First-principles data

isolated Ru(ads) on biaxially strained Cu(100) (ε = −3%, compressive) by DFT-PBEsol (remark: not checked against measurements) => Ed (hopping, easiest direction) 0.833 eV, surface exchange barrier 0.838 eV